Computed values

| Compound | Symmetry | Case | Functional | Remark | Result | expt. |
|---|---|---|---|---|---|---|
| ordered In₀.₇₅Ga₀.₂₅Te | I-42m, tetragonal | (100) face, d_slab = 8.3 Å | GGA-PBEsol | - | mean distance to the closest neighbouring atom 2.841 Å; film thickness measured between the outermost atomic centers 7.119 Å; minimum atomic pair distance r_min 2.627 Å | - |
| L12 VPt₃ | - | - | GGA-PBE | - | DOS within ~0.4 eV of EF 1.048 states/eV per atom; spin polarisation near the Fermi level 69.02 %; maximum local spin moment 1.458 μ_B | VPt3 (phase not stated): ordered moment = 1 μB (for V, 1.7 K, atomically ordered) |
| NiAs-type NiBi | P6₃/mmc, hexagonal | (10-10) face, d_slab = 14.2 Å | DFT-LDA | - | electron work function 4.3 eV | - |
| W₄NbMoC₆ | Cm, monoclinic | - | GGA-PBEsol | - | DOS within ~0.4 eV of EF 0.285 states/eV per atom; enthalpy of mixing ΔH_mix from the Cm end members W₂MoC₃ and W₂NbC₃ -1.147 meV per atom | - |
| LaSi₂NbO₈ | I-4m2, tetragonal | (100) face, d_slab = 10.4 Å | GGA-PBE | - | ionization energy 6.9 eV | - |
| rutile SnO2 | P42/mnm | (001) surface, 8.0 Å film | PBEsol+D3 | - | electron affinity χ 5.9 eV | SnO2 (P42/mnm): electron affinity = 4.9 eV |
| In2PSb | P-4m2 | neutral P vacancy, 32-atom cell | GGA-PBEsol | - | mean outward relaxation of the nearest neighbours around the defect -0.324 Å; maximum atomic displacement in the host lattice 0.555 Å | - |
| ZnSnP2 | P-4m2 | neutral Sn vacancy, 32-atom cell, from the pure elements | r²SCAN | doubtful | formation energy 4.8 eV | - |
| ordered Cr₂S₁.₅Se₁.₅ | R3, rhombohedral | neutral chromium vacancy (V_Cr) (site 3 of 4), 30-atom supercell | GGA-PBEsol | doubtful: the moment doesn't fit the electron count, so bands are partly filled on this k-mesh | calculated gap between the highest occupied and lowest unoccupied levels 0.000 eV | - |
| MoGeSi | Pmn21 | (100) surface, 6.8 Å film | GGA-PBE | - | γ_surf 1.9 J/m² | - |
| SrF2 | Pnma | - | GGA-PBE | - | calculated energy band gap 7.4 eV | - |
| WPdSi | P-62m, hexagonal | - | DFT-LDA | - | calculated energy band gap 0.0 eV | - |
| BaCu₂As₂ | - | (101) thin film, ~8 Å thick, indexed on the ordered crystal's axes | DFT-LDA | - | electron work function 4.6 eV | - |
| CaMgS₂ | R-3m, rhombohedral | indium dopant on a magnesium site (In_Mg), substitution level 1/7 | GGA-PBEsol | - | calculated widest band gap in the vicinity of the Fermi level 1.859 eV; calculated gap between the highest occupied and lowest unoccupied levels 0.149 eV | - |
| Pt4SSe3Te4 | P3m1 | neutral Se interstitial, 36-atom cell, from the pure elements | PET-MAD-S 1.6 (machine-learned potential) | doubtful: it includes the strain energy of another functional's geometry | formation energy 2.9 eV | - |
| cubic InN | - | (110) face, d_slab = 7.1 Å | revPBE+D3(BJ) | - | electron affinity χ 4.4 eV | InN (P63mc): electron affinity = 5.7 eV |